Computed values

compound; space group; theory; result
Sc4Pd2Pt3; C2/m, #12; DFT-r2SCAN; ρλ along the worst axis 19.6 ×10⁻¹⁶ Ω m²
Y2N; P-3m1, #164; r²SCAN+rVV10; ρλ along the worst axis 34.5 ×10⁻¹⁶ Ω m²
Pd8Al2Ge; Immm; DFT-r2SCAN; ρλ along the worst axis 17.2 ×10⁻¹⁶ Ω m²
LaMg5Cu2; Immm; DFT-r2SCAN; ρλ along the worst axis 17.2 ×10⁻¹⁶ Ω m²
BaPtBiSb; Cmcm, #63; r²SCAN+rVV10; ρλ along the worst axis 53.2 ×10⁻¹⁶ Ω m²
La3Mg3IrAu2; P-62m, #189; DFT-r2SCAN; ρλ along the worst axis 20.0 ×10⁻¹⁶ Ω m²
CoNi12Ga3; P4/mmm, #123; DFT-r2SCAN; "ρλ along the worst axis 20.8 ×10⁻¹⁶ Ω m²; transport spin polarization 37 %"
NiPt4Cu4; I4/mmm, #139; DFT-r2SCAN; ρλ along the worst axis 12.5 ×10⁻¹⁶ Ω m²
Hf4N3S; P63/mmc, #194; DFT-r2SCAN; ρλ along the worst axis 22.2 ×10⁻¹⁶ Ω m²
Sc2Ir5Ge; Pbam, #55; DFT-r2SCAN; ρλ along the worst axis 46.1 ×10⁻¹⁶ Ω m²
Cu4Sn2S5; R-3m, #166; DFT-r2SCAN; ρλ along the worst axis 46.9 ×10⁻¹⁶ Ω m²
SrAs2; P21/m; r²SCAN+rVV10; ρλ along the worst axis 505 ×10⁻¹⁶ Ω m²
LaCuAu4Ga2; R-3m, #166; DFT-r2SCAN; ρλ along the worst axis 34.3 ×10⁻¹⁶ Ω m²
Sr2Cu6P5; I4/mmm; DFT-r2SCAN; ρλ along the worst axis 40.3 ×10⁻¹⁶ Ω m²
K6InS4; P63mc, #186; r²SCAN+rVV10; ρλ along the worst axis 214 ×10⁻¹⁶ Ω m²
Ta4ZnC2As; P-6m2, #187; DFT-r2SCAN; ρλ along the worst axis 18.6 ×10⁻¹⁶ Ω m²
PdNb3S6; R-3, #148; DFT-r2SCAN; "ρλ along the worst axis 31.1 ×10⁻¹⁶ Ω m²; transport spin polarization 0.0 %"
Y2Pt2Ag; P4/mbm, #127; DFT-r2SCAN; ρλ along the worst axis 19.8 ×10⁻¹⁶ Ω m²
Zr4SiC2; Cmcm; DFT-r2SCAN; ρλ along the worst axis 25.8 ×10⁻¹⁶ Ω m²
PdPtAu; P3m1, #156; DFT-r2SCAN; "ρλ along the worst axis 9.57 ×10⁻¹⁶ Ω m²; transport spin polarization 0.0 %"
V4As2N; Pbam, #55; DFT-r2SCAN; "ρλ along the worst axis 19.2 ×10⁻¹⁶ Ω m²; transport spin polarization -16 %"
Ba12Pt5Ag; C2/m, #12; r²SCAN+rVV10; ρλ along the worst axis 50.7 ×10⁻¹⁶ Ω m²
Ni8Pt6Al; P-1; DFT-r2SCAN; "ρλ along the worst axis 12.4 ×10⁻¹⁶ Ω m²; transport spin polarization 59 %"
Ru5GaAl6; Immm, #71; DFT-r2SCAN; ρλ along the worst axis 41.4 ×10⁻¹⁶ Ω m²
TiTa6W2; C2/m, #12; DFT-r2SCAN; ρλ along the worst axis 13.5 ×10⁻¹⁶ Ω m²
Sr2Ca5Ni2; Cmce, #64; DFT-r2SCAN; ρλ along the worst axis 82.4 ×10⁻¹⁶ Ω m²
RbYbS2; R-3m, #166; r²SCAN+rVV10; ρλ along the worst axis 640 ×10⁻¹⁶ Ω m²
Ca2Zn3; Cmcm, #63; DFT-r2SCAN; ρλ along the worst axis 18.2 ×10⁻¹⁶ Ω m²
Mg2Co3P; R-3m, #166; DFT-r2SCAN; "ρλ along the worst axis 33.9 ×10⁻¹⁶ Ω m²; transport spin polarization 67 %"
Ta2NbMo2; C2/m, #12; DFT-r2SCAN; ρλ along the worst axis 9.30 ×10⁻¹⁶ Ω m²
ScGe3Te6; P21/m; r²SCAN+rVV10; ρλ along the worst axis 628 ×10⁻¹⁶ Ω m²
La2Cu4GaSi3; P-4m2, #115; DFT-r2SCAN; ρλ along the worst axis 24.1 ×10⁻¹⁶ Ω m²